Calculated properties

formula & system & functional & remark & thermochemical threshold energy at 0 K [eV] \\
\hline
electron-induced ionization and fragmentation of an isolated Pd(OAc) molecule into atomic palladium and a rearranged OAc⁺ ion (2 outgoing electrons) & - & CCSD(T)//ωB97X-D3(BJ) & not checked against measurements & 10.67 \\
gas-phase ionizing electron–HfCl3(NiPr2) collision yielding Cl + HfCl2(NiPr2)⁺ + 2e with the ion in a rearranged structure & - & PBE0-D3(BJ)//ωB97X-D3(BJ) & not checked against measurements & 11.39 \\
gas-phase dissociative ionization e⁻ + MoCpMe → MoCp⁺ + CH3 + 2 e⁻ & - & B2GP-PLYP-D3(BJ)//ωB97X-D3(BJ) & not checked against measurements & 8.79 \\
gas-phase dissociative electron attachment e⁻ + Si(nPr)F2 → SiF2 + nPr⁻ & - & ωB97M-V//ωB97X-D3(BJ) & not checked against measurements & 1.54 \\
dissociative (e,2e) reaction of gas-phase MoO2Cl2 leading to neutral MoO2Cl and the Cl⁺ ion & - & ωB97M-V//ωB97X-D3(BJ) & not checked against measurements & 17.09 \\
gas-phase dissociative attachment (e + Mo(CO)(PH3) → PH3 + Mo(CO)⁻) & - & B2GP-PLYP-D3(BJ)//ωB97X-D3(BJ) & not checked against measurements; a ground state's spin is unsure; the neutral has a lower form & 0.74 \\
dissociative electron ionisation of isolated CH2SiH3 (products: SiH3, CH2⁺, 2 e⁻) & parent molecule: silylmethyl radical & CCSD(T)//ωB97X-D3(BJ) & not checked against measurements & 14.47 \\
gas-phase dissociative electron attachment e⁻ + SiH2Et → SiH2⁻ + C2H5 & - & ωB97M-V//ωB97X-D3(BJ) & not checked against measurements & 1.50 \\
gas-phase dissociative ionization e⁻ + GaMe(AsH3) → GaMe⁺ + AsH3 + 2 e⁻ & - & r²SCAN-D4//ωB97X-D3(BJ) & not checked against measurements & 7.83 \\
gas-phase dissociative electron attachment e⁻ + ZrCpH3 → ZrH3 + Cp⁻ & - & CCSD(T)//ωB97X-D3(BJ) & not checked against measurements & 3.01 \\
electron-induced heterolytic dissociation AuCl(CO) → AuCl⁻ + CO⁺ in the gas phase & - & B2GP-PLYP-D3(BJ)//ωB97X-D3(BJ) & not checked against measurements & 14.32 \\
dissociative ionization of gaseous NiCl2(PH3) to NiCl2⁺ + PH3 + 2e⁻ by electron impact & - & PBE0-D3(BJ)//ωB97X-D3(BJ) & not checked against measurements; a ground state's spin is unsure & 12.12 \\
the gas-phase dissociative ionization e⁻ + IrCp(CO)(PF3) → Ir(CO)(PF3) + Cp⁺ + 2 e⁻ & - & r²SCAN-D4//ωB97X-D3(BJ) & not checked against measurements & 12.47 \\
the gas-phase dissociative electron attachment e⁻ + AsMe2(NCO) → AsMe(NCO)⁻ + CH3 & - & r²SCAN-D4//ωB97X-D3(BJ) & not checked against measurements & 1.26 \\
gas-phase dissociative ionization e⁻ + ZrCl3(OEt) → ZrCl3⁺ + OEt + 2 e⁻ & - & ωB97M-V//ωB97X-D3(BJ) & not checked against measurements; a structure keeps a stray imaginary mode & 12.83 \\
gas-phase DI process e⁻ + CF3CH2CF3 → CF3CH2⁺ + CF3 + 2e⁻ accompanied by isomerization of the fragment ion & parent molecule: 1,1,1,3,3,3-hexafluoropropane & ωB97M-V//ωB97X-D3(BJ) & - & 13.11 \\
dissociative electron capture by gaseous PI3 to give PI2 + I⁻ & - & PBE0-D3(BJ)//ωB97X-D3(BJ) & not checked against measurements & -1.08 \\
dissociative electron capture by gaseous GaH(NH3) to give Ga(NH3) + H⁻ & - & r²SCAN-D4//ωB97X-D3(BJ) & not checked against measurements & 2.10 \\
dissociative electron attachment to gas-phase CrO2Cl(NH2) yielding CrOCl(NH2)⁻ + O & - & B2GP-PLYP-D3(BJ)//ωB97X-D3(BJ) & not checked against measurements; the double hybrid and the other functionals disagree & 4.32 \\
F⁻ + C channel in DEA to gaseous CF & - & B2GP-PLYP-D3(BJ)//ωB97X-D3(BJ) & not checked against measurements & 2.24 \\
gas-phase dissociative ionization e⁻ + Rh(OMe)3 → Rh(OMe)2⁺ (rearranged) + OCH3 + 2 e⁻ & - & PBE0-D3(BJ)//ωB97X-D3(BJ) & not checked against measurements & 9.31 \\
the gas-phase dissociative electron attachment e⁻ + NCl3 → NCl2 + Cl⁻ & - & ωB97M-V//ωB97X-D3(BJ) & not checked against measurements & -2.11 \\
dissociative electron capture by gaseous SnF2Br2 to give SnF2Br + Br⁻ & - & PBE0-D3(BJ)//ωB97X-D3(BJ) & not checked against measurements & -0.28 \\
gas-phase dissociative electron attachment e⁻ + Mo(C4H6)(CO) → Mo(CO)⁻ + 1,3-C4H6 & ligand: butadiene & B2GP-PLYP-D3(BJ)//ωB97X-D3(BJ) & not checked against measurements; a ground state's spin is unsure & 2.59 \\